First-principles data

Compound, Space group, Functional, Remark, Result, experiment
Na3TlO2 (sodium thallium oxide), "Pnma, orthorhombic", r2SCAN, -, highest phonon frequency 482 cm-1; highest longitudinal phonon frequency at gamma 482 cm-1; mean phonon frequency 213 cm-1; Debye temperature of the mean phonon frequency 410 K; widest phonon gap 0 cm-1; zero point energy 39.7 meV/atom, -
Mg2In2Te5 (magnesium indium telluride), "P-3m1, trigonal", r2SCAN+rVV10, -, highest phonon frequency 255 cm-1; mean phonon frequency 119 cm-1; Debye temperature of the mean phonon frequency 228 K; widest phonon gap 18 cm-1; zero point energy 22.1 meV/atom; isochoric specific heat at 298 K 0.237 J/(g K), -
Sm2O2Te, "I4/mmm, tetragonal", r2SCAN, -, highest phonon frequency 575 cm-1; highest longitudinal phonon frequency at gamma 546 cm-1; mean phonon frequency 239 cm-1; Debye temperature of the mean phonon frequency 458 K; widest phonon gap 122 cm-1; zero point energy 44.4 meV/atom, -
Ba2TaO4 (barium tantalum oxide), "I4/mmm, tetragonal", r2SCAN, "may be too low, without LO-TO splitting", highest phonon frequency 667 cm-1, -
MgMnO3 (magnesium manganese oxide), "Pnma, orthorhombic", r2SCAN+U, -, highest phonon frequency 775 cm-1; mean phonon frequency 407 cm-1; Debye temperature of the mean phonon frequency 781 K; widest phonon gap 24 cm-1; zero point energy 75.7 meV/atom; isochoric specific heat at 298 K 0.707 J/(g K), -
CaReO4Cl·2H2O, "Cmcm, orthorhombic", r2SCAN, has imaginary modes, highest phonon frequency 3498 cm-1; highest longitudinal phonon frequency at gamma 3498 cm-1, -
barium iridate (BaIrO3), "C2/c, monoclinic", r2SCAN, "may be too low, without LO-TO splitting", highest phonon frequency 629 cm-1, -
MgSnAsP, "Cc, monoclinic", r2SCAN+rVV10, -, highest phonon frequency 375 cm-1; highest longitudinal phonon frequency at gamma 375 cm-1; mean phonon frequency 204 cm-1; Debye temperature of the mean phonon frequency 391 K; widest phonon gap 31 cm-1; zero point energy 37.9 meV/atom, -
Ba-Mg-Bi compound BaMg2Bi2, "P-3m1, trigonal", r2SCAN+rVV10, -, highest phonon frequency 254 cm-1; highest longitudinal phonon frequency at gamma 246 cm-1; mean phonon frequency 124 cm-1; Debye temperature of the mean phonon frequency 239 K; widest phonon gap 59 cm-1; zero point energy 23.1 meV/atom, -
half-Heusler DyPdBi, -, r2SCAN, "may be too low, without LO-TO splitting", highest phonon frequency 146 cm-1, -
Zn2SiO4-III, Pnma, r2SCAN, -, highest phonon frequency 1031 cm-1; highest longitudinal phonon frequency at gamma 1031 cm-1; mean phonon frequency 426 cm-1; Debye temperature of the mean phonon frequency 816 K; widest phonon gap 213 cm-1; zero point energy 79.1 meV/atom, "Zn2SiO4 (willemite, R-3): Debye temperature 815 K (298 K, calorimetric, effective value from heat capacity at room temperature)"
Sr2PtSbO6, C2/m, r2SCAN, -, highest phonon frequency 766 cm-1; mean phonon frequency 324 cm-1; Debye temperature of the mean phonon frequency 621 K; widest phonon gap 58 cm-1; zero point energy 60.2 meV/atom; isochoric specific heat at 298 K 0.337 J/(g K), -
α-ferrous sulphate, -, r2SCAN+U, -, highest phonon frequency 1237 cm-1; highest longitudinal phonon frequency at gamma 1236 cm-1; mean phonon frequency 494 cm-1; Debye temperature of the mean phonon frequency 948 K; widest phonon gap 292 cm-1; zero point energy 91.9 meV/atom, -
SrCu2O2 (strontium copper oxide), "I41/amd, tetragonal", r2SCAN, -, highest phonon frequency 653 cm-1; highest longitudinal phonon frequency at gamma 653 cm-1; mean phonon frequency 250 cm-1; Debye temperature of the mean phonon frequency 479 K; widest phonon gap 223 cm-1; zero point energy 46.4 meV/atom, -
vanadium trioxide (V2O3), "Iba2, orthorhombic", r2SCAN+U, -, highest phonon frequency 695 cm-1; highest longitudinal phonon frequency at gamma 688 cm-1; mean phonon frequency 390 cm-1; Debye temperature of the mean phonon frequency 748 K; widest phonon gap 0 cm-1; zero point energy 72.5 meV/atom, "V2O3 (phase not stated): Debye temperature 643 K (150 to 273 K, from elastic constants)"
orthorhombic dysprosium manganite, -, r2SCAN+U, -, highest phonon frequency 668 cm-1; highest longitudinal phonon frequency at gamma 668 cm-1; mean phonon frequency 336 cm-1; Debye temperature of the mean phonon frequency 645 K; widest phonon gap 0 cm-1; zero point energy 62.5 meV/atom, -
HfSnSe4 (hafnium tin selenide), "C2/m, monoclinic", r2SCAN+rVV10, "may be too low, without LO-TO splitting", highest phonon frequency 242 cm-1, -
RbLaMo2O8, P4/nnc, r2SCAN, -, highest phonon frequency 937 cm-1; mean phonon frequency 347 cm-1; Debye temperature of the mean phonon frequency 665 K; widest phonon gap 395 cm-1; zero point energy 64.5 meV/atom; isochoric specific heat at 298 K 0.423 J/(g K), -
cobalt diphosphide (CoP2), "P21/c, monoclinic", r2SCAN, -, highest phonon frequency 503 cm-1; mean phonon frequency 327 cm-1; Debye temperature of the mean phonon frequency 628 K; widest phonon gap 0 cm-1; zero point energy 60.9 meV/atom; isochoric specific heat at 298 K 0.500 J/(g K), -
Ga7S10 (gallium sulfide), "R32, rhombohedral", r2SCAN, -, highest phonon frequency 418 cm-1; highest longitudinal phonon frequency at gamma 418 cm-1; mean phonon frequency 228 cm-1; Debye temperature of the mean phonon frequency 436 K; widest phonon gap 37 cm-1; zero point energy 42.3 meV/atom, -
Co2Pt2O7 (cobalt platinum oxide), "Fd-3m, cubic", r2SCAN+U, "may be too low, without LO-TO splitting", highest phonon frequency 805 cm-1, -
Li2CeP2 (lithium cerium phosphide), "P-3m1, trigonal", r2SCAN, -, highest phonon frequency 411 cm-1; highest longitudinal phonon frequency at gamma 410 cm-1; mean phonon frequency 244 cm-1; Debye temperature of the mean phonon frequency 468 K; widest phonon gap 13 cm-1; zero point energy 45.4 meV/atom, -
MgHfN2, I41/amd, r2SCAN, -, highest phonon frequency 743 cm-1; highest longitudinal phonon frequency at gamma 722 cm-1; mean phonon frequency 367 cm-1; Debye temperature of the mean phonon frequency 703 K; widest phonon gap 0 cm-1; zero point energy 68.2 meV/atom, -
YScS3 (yttrium scandium sulfide), "Pnma, orthorhombic", r2SCAN, -, highest phonon frequency 408 cm-1; highest longitudinal phonon frequency at gamma 408 cm-1; mean phonon frequency 210 cm-1; Debye temperature of the mean phonon frequency 402 K; widest phonon gap 0 cm-1; zero point energy 39.0 meV/atom, -
Zr-Sn compound Zr5Sn4, "P63/mcm, hexagonal", r2SCAN, -, highest phonon frequency 253 cm-1; mean phonon frequency 145 cm-1; Debye temperature of the mean phonon frequency 278 K; widest phonon gap 0 cm-1; zero point energy 26.9 meV/atom; isochoric specific heat at 298 K 0.231 J/(g K), -
Sr2FeO3Br, "P4/nmm, tetragonal", r2SCAN+U+rVV10, -, highest phonon frequency 691 cm-1; highest longitudinal phonon frequency at gamma 686 cm-1; mean phonon frequency 253 cm-1; Debye temperature of the mean phonon frequency 486 K; widest phonon gap 36 cm-1; zero point energy 47.1 meV/atom, -
BaSm2PdO5 (barium samarium palladium oxide), "P4/mbm, tetragonal", r2SCAN, -, highest phonon frequency 700 cm-1; mean phonon frequency 274 cm-1; Debye temperature of the mean phonon frequency 526 K; widest phonon gap 124 cm-1; zero point energy 51.0 meV/atom; isochoric specific heat at 298 K 0.302 J/(g K), -
ScGeSbO6, "P42nm, tetragonal", r2SCAN, -, highest phonon frequency 804 cm-1; mean phonon frequency 409 cm-1; Debye temperature of the mean phonon frequency 785 K; widest phonon gap 12 cm-1; zero point energy 76.1 meV/atom; isochoric specific heat at 298 K 0.480 J/(g K), -
Sc5GeTe4, I4/m, r2SCAN, -, highest phonon frequency 257 cm-1; mean phonon frequency 144 cm-1; Debye temperature of the mean phonon frequency 277 K; widest phonon gap 34 cm-1; zero point energy 26.8 meV/atom; isochoric specific heat at 298 K 0.295 J/(g K), -
CdSnSbAs, "I212121, orthorhombic", r2SCAN+rVV10, "may be too low, without LO-TO splitting", highest phonon frequency 216 cm-1, -
NiCu3, Cmmm, r2SCAN, -, highest phonon frequency 279 cm-1; mean phonon frequency 186 cm-1; Debye temperature of the mean phonon frequency 357 K; widest phonon gap 0 cm-1; zero point energy 34.6 meV/atom; isochoric specific heat at 298 K 0.373 J/(g K), -
Sc3Ti5N8 (scandium titanium nitride), "R-3m, rhombohedral", r2SCAN, -, highest phonon frequency 647 cm-1; mean phonon frequency 395 cm-1; Debye temperature of the mean phonon frequency 758 K; widest phonon gap 0 cm-1; zero point energy 73.5 meV/atom; isochoric specific heat at 298 K 0.603 J/(g K), -